cobalt disilicide (I4/mmm)
functional: WC
remark: doubtful: it includes the strain energy of another functional's geometry
formation energy: -0.18 eV/atom
experiment: CoSi2 (Fm-3m): formation enthalpy = -24.6 kcal/mol (298 K)

ordered Sn₀.₁₂₅Si₀.₈₇₅C (Cm), +4.5% shear strain between [001] and [010]
functional: CHGNet 0.3.0+D3(BJ) (machine-learned potential)
energy relative to the unstrained cell: 3.242 meV/atom
shear stress: 2.222 GPa

PtNi₃ (Pm3̄m), on the lattice of MnNi3
functional: r²SCAN
net magnetic moment: 0.68 μB/atom
experiment: unstrained PtNi3 (Cu3Au type (L1_2), ordered, Pm-3m): saturation moment per atom = 0.38 μB (annealed, ordered; extrapolated to 0 K)

InAl2GaS6 (Cm)
functional: PBE
density: 3.179 g/cm³
mean distance to the nearest neighbour: 2.310 Å
lattice constant a: 17.98 Å
lattice constant b: 3.649 Å
lattice constant c: 6.989 Å
β of the conventional cell: 101.0 °

TiWAl₂ (Pmmm), +6.75% shear strain between [001] and [010]
functional: PET-OMat-S (machine-learned potential)
energy relative to the unstrained cell: 22.63 meV/atom
shear stress: 6.797 GPa

FeCoNi₂B₂ (Fmm2)
functional: rVV10
volume: 8.9 Å³/atom

Hf₃ZrS₄Se₄ (P3m1), +1.6% biaxial strain in the (0001) plane
functional: PBE+D3(BJ)
hole mass (harmonic mean over directions): 0.605 m_e
energy relative to the unstrained cell: 5.245 meV/atom
mean in-plane stress, positive in tension: 2.304 GPa

Sc3InN4 (C2/m), -0.5% biaxial strain in the (001) plane
functional: PET-OMAD-S+D3(BJ) (machine-learned potential)
volume: 11.1 Å³/atom

Zn₂Ta₂O₇ (C2/m)
functional: PBE
mean distance from the Ta site to its 4 nearest neighbours: 1.891 Å

Mg₂Cd₃SeTe₄ (Cm), on the lattice of Mg2Zn3SeTe4
functional: vdW-DF-cx
mean electron effective mass: 0.13 m_e

ordered W₀.₅Mo₀.₅O₃ (P4mm), +2% biaxial strain in the (001) plane
functional: PBEsol
energy relative to the unstrained cell: 14.66 meV/atom
mean in-plane stress, positive in tension: 8.651 GPa

Pb2BiTaO6 (Amm2), +1.6% biaxial strain in the (001) plane
functional: PBE
hole mass (harmonic mean over directions): 0.634 m_e
energy relative to the unstrained cell: 3.035 meV/atom
mean in-plane stress, positive in tension: 1.693 GPa

Bi₂FeAlO₆ (R3), +1% uniaxial strain along [0001]
functional: MACE-MPA-0 (machine-learned potential)
volume: 12.5 Å³/atom

Ag₄Cu₃Al (Pmm2), +1% biaxial strain in the (100) plane
functional: PBEsol
density of states within about 0.2 eV of the Fermi level: 0.295 states/eV per atom
energy relative to the unstrained cell: 1.342 meV/atom
mean in-plane stress, positive in tension: 1.730 GPa

LuH3O3 (P63), -3% biaxial strain in the (11-20) plane
functional: PBEsol
mean electron effective mass: 0.48 m_e

ordered Si₂.₅Ge₀.₅N₄ (Cc), -2.4% uniaxial strain along [100]
functional: revPBE+D3(BJ)
mean electron effective mass: 0.59 m_e

ordered Ga₀.₅Al₀.₅N (P3m1)
functional: PET-MAD-S 1.6 (machine-learned potential)
volume: 10.9 Å³/atom

wurtzite AlN (P63mc), +1.5% biaxial strain in the (0001) plane, other dimensions held
functional: LAK
energy relative to the unstrained cell: 7.691 meV/atom
mean in-plane stress, positive in tension: 7.723 GPa

GaAl₃As₃Sb (Cm)
functional: GLLB-SC
mean electron effective mass: 0.30 m_e

Pb₂NbSnO₆ (P4mm)
functional: RPBE
remark: doubtful: it includes the strain energy of another functional's geometry
formation energy: -1.54 eV/atom

NbRh (P4/mmm)
functional: PBEsol
elastic constant C13: 183.4 GPa
elastic constant C33: 409.3 GPa
elastic constant C44: 119.8 GPa
Poisson's ratio (Hill average): 0.339
longitudinal speed of sound in a polycrystal: 5.852 km/s
transverse speed of sound in a polycrystal: 2.889 km/s

KLaNiO₃ (C2/m)
functional: PBE+U
volume: 15.9 Å³/atom

PdAl₂ (Fm3̄m)
functional: TPSS
formation energy: -0.52 eV/atom

PbSnSSe (P4/mmm)
functional: r²SCAN
density: 6.707 g/cm³
mean distance to the nearest neighbour: 2.998 Å
lattice constant a: 4.240 Å
lattice constant c: 6.019 Å
mean distance from the Sn site to its 6 nearest neighbours: 3.002 Å